DFT results

NbSe₂ (niobium diselenide) (P6̄m2), La substituting for Nb (site 1 of 3), 1 in 12 by PET-MAD-S 1.6 (machine-learned potential) (remark: doubtful: it includes the strain energy of another functional's geometry) → energy of substitution -0.30 eV
Ca₂LaTaN₄ (Pmn2₁), neutral missing N atom (site 2 of 3), 32-atom cell by DFT-r2SCAN → largest host-atom relaxation distance 0.173 angstrom